an isolated neutral O–Pb atom pair (lowest state identified, spin-unrestricted SCF) was studied in scalar-relativistic r2SCAN, where its S² expectation value at an internuclear distance of 0.2 Å equals 2.02, its S² expectation value at an internuclear distance of 0.25 Å equals 2.01, its S² expectation value at an internuclear distance of 0.3 Å equals 2.01, its S² expectation value at an internuclear distance of 0.35 Å equals 2.01, its S² expectation value at an internuclear distance of 0.4 Å equals 2.01 and its S² expectation value at an internuclear distance of 0.45 Å equals 2.01.
the conversion of C₆H₆* and O* to OH* and cyclic CCHCHCHCHCH* on ruthenium (0001) was studied in rev-vdW-DF2, where its C-H bond length in the transition state (breaking bond) equals 1.52 Å, its H–O distance in the transition state, forming bond equals 1.19 Å, its magnitude of the imaginary frequency at the transition state in the rigid-slab approximation equals 1379 cm-1, its net Bader charge on the adsorbate in the activated complex equals -1.13 e and its ZPE difference between transition state and initial state equals -0.15 eV.